Simulation summary

BaOs4Sb12 (space group Im-3), Mössbauer hyperfine parameters of 189Os by DFT (r2SCAN) => Os Mössbauer isomer shift with respect to the ¹⁸⁹Ir source 0.82 mm/s
C2H12Cl4N4O2OsS2 (space group P-4), Mössbauer hyperfine parameters of 189Os by r2SCAN+rVV10 => Os Mössbauer isomer shift with respect to the ¹⁸⁹Ir source 0.69 mm/s
Cs2RbOsO4 (space group C2), Mössbauer hyperfine parameters of 189Os by DFT (r2SCAN) => Os Mössbauer isomer shift with respect to the ¹⁸⁹Ir source -2.89 mm/s
Cs4Os2OCl10 (space group Pbca), Mössbauer hyperfine parameters of 189Os by r2SCAN+rVV10 => Os Mössbauer isomer shift with respect to the ¹⁸⁹Ir source 1.03 mm/s